Calculated properties

r2SCAN on HSE06 geometries run on ZrSiO4 (I41/amd), vacancy of Zr, charge -3, spin 1/2, about Cs symmetry (remark: this charge is never the stable one; the state is in doubt) finished: total spin-up minus spin-down population of the O atoms = 1.02 electrons, total spin-up minus spin-down population of the Si atoms = -0.01 electrons, total spin-up minus spin-down population of the Zr atoms = -0.01 electrons
DD-PBE0 on HSE06 geometries run on α-quartz SiO2 (P3221, #154), native Si interstitial (Si_i), charge +3, spin 1/2, about C1 symmetry (remark: this charge is never the stable one) finished: total spin-up minus spin-down population of the O atoms = 0.34 electrons, total spin-up minus spin-down population of the Si atoms = 0.66 electrons
PBEsol on HSE06 geometries run on ZnO, oxygen divacancy (V_O–V_O), charge +1, spin 1/2, about C1 symmetry (remark: this charge is never the stable one) finished: total spin-up minus spin-down population of the O atoms = 0.37 electrons, total spin-up minus spin-down population of the Zn atoms = 0.63 electrons
r2SCAN on HSE06 geometries run on anatase TiO2 (I41/amd, #141), titanium–oxygen divacancy (V_Ti–V_O), charge -1, spin 1/2, about Cs symmetry (remark: this charge is never the stable one) finished: total spin-up minus spin-down population of the O atoms = 1.07 electrons, total spin-up minus spin-down population of the Ti atoms = -0.07 electrons
PBEsol on HSE06 geometries run on diamond cubic Si (Fd-3m), Zn on Si's site next to interstitial O, charge -1, spin 1/2, about Cs symmetry finished: total spin-up minus spin-down population of the O atoms = 0.03 electrons, total spin-up minus spin-down population of the Si atoms = 0.85 electrons, total spin-up minus spin-down population of the Zn atoms = 0.11 electrons
DD-PBE0 on HSE06 geometries run on rutile SnO2 (P42/mnm), vacancy of O next to a vacancy of Sn, charge -1, spin 1/2, about C1 symmetry finished: total spin-up minus spin-down population of the O atoms = 1.01 electrons, total spin-up minus spin-down population of the Sn atoms = -0.01 electrons
HSE06 hybrid DFT run on m-ZrO2, native Zr interstitial (Zr_i), charge +3, spin 1/2, about C1 symmetry finished: total spin-up minus spin-down population of the O atoms = 0.23 electrons, total spin-up minus spin-down population of the Zr atoms = 0.77 electrons